DFT results

r2SCAN meta-GGA gives Y2Mo3Ge4 (P21/c) a minimum molybdenum–germanium bond distance d_min of 2.56 Å and a minimum yttrium–germanium bond distance d_min of 2.85 Å.
r2SCAN meta-GGA gives SrTa2Ir2 (No. 139) an absorptive part ε_2 of the interband dielectric function averaged from 800 to 2500 nm of 25.